crystal, symmetry, experiment, theory, result
SrNi₂(AsO₄)₂·2H₂O, #12, -, r2SCAN+U shifted to the HSE06 gap, static refractive index n(0) 1.76; optical dielectric constant 3.11; real part of the complex refractive index at 589 nm 1.78; birefringence Δn at long wavelengths 0.034; Δn(589 nm) 0.035; V-number 50
KPb2Br5, I4/mcm, "KPb2Br5 (monoclinic, P21/c): refractive index 2.247 (at 630 nm, greatest principal value)", r2SCAN+rVV10 shifted to the HSE06 gap, static refractive index n(0) 2.20; optical dielectric constant 4.85; real part of the complex refractive index at 589 nm 2.31; birefringence Δn at long wavelengths 0.064; Δn(589 nm) 0.076; V-number 16
Cu₂MgO₄ (copper magnesium oxide), #227, -, r2SCAN shifted to the HSE06 gap, static refractive index n(0) 2.50; optical dielectric constant 6.23; real part of the complex refractive index at 589 nm 2.88; direct absorption edge (α = 1 μm⁻¹) 2.50 eV; calculated offset of the absorption onset above the band gap 0.41 eV; direct absorption edge (α = 10 μm⁻¹) 2.72 eV
CaLa2FeO6, C2/m, -, r2SCAN+U shifted to the HSE06 gap, static refractive index n(0) 2.21; optical dielectric constant 4.89; real part of the complex refractive index at 589 nm 2.34; birefringence Δn at long wavelengths 0.246; Δn(589 nm) 0.339; direct absorption edge (α = 1 μm⁻¹) 2.42 eV
Zn₂CoO₄ (zinc cobalt oxide), #91, -, r2SCAN+U shifted to the HSE06 gap, static refractive index n(0) 2.53; optical dielectric constant 6.40; real part of the complex refractive index at 589 nm 2.86; birefringence Δn at long wavelengths 0.142; Δn(589 nm) 0.214; direct absorption edge (α = 1 μm⁻¹) 2.49 eV
RbAg₂PO₄, #121, -, r2SCAN shifted to the HSE06 gap, static refractive index n(0) 1.79; optical dielectric constant 3.20; real part of the complex refractive index at 589 nm 1.82; birefringence Δn at long wavelengths 0.010; Δn(589 nm) 0.013; V-number 39
NaCuCrCl₆ (sodium copper chromium chloride), #5, -, r2SCAN+U shifted to the HSE06 gap, static refractive index n(0) 1.84; optical dielectric constant 3.40; real part of the complex refractive index at 589 nm 1.90; birefringence Δn at long wavelengths 0.141; Δn(589 nm) 0.179; direct absorption edge (α = 1 μm⁻¹) 3.13 eV
MgCdSeS, P3m1, -, r2SCAN+rVV10 shifted to the HSE06 gap, static refractive index n(0) 2.18; optical dielectric constant 4.76; real part of the complex refractive index at 589 nm 2.29; birefringence Δn at long wavelengths 0.026; Δn(589 nm) 0.029; V-number 12